First-principles data

aminated (001) surface of monoclinic HfO2 with 3.8 bridging NH2 and 3.8 bridging OH groups per nm², C atom (bonded to 3 H and C; C-C 1.48 Å) of intact adsorbed acetylacetone (enol), coverage 0.95 × 10¹⁴ cm⁻² | r²SCAN ΔSCF on r²SCAN+rVV10 geometries (remark: not checked against measurements; the surface is metastable, as it has a lower form; at best metastable, as a reacted form is lower) | C 1s BE shift from Hacac vapor (reference atom: C bonded to 3 H and C, heavy-neighbor distance 1.49 Å) -0.18 eV | initial-state part of the C 1s shift (relative to C bonded to 3 H and C in gaseous Hacac, 1.49 Å from its heavy neighbour) 0.72 eV | final-state (screening) part of the C 1s shift (relative to C bonded to 3 H and C in gaseous Hacac, 1.49 Å from its heavy neighbour) -0.90 eV